Calculated properties

r²SCAN+rVV10 gives hexagonal IrTeBr (P63mc) a volume of 25.4 Å³/atom.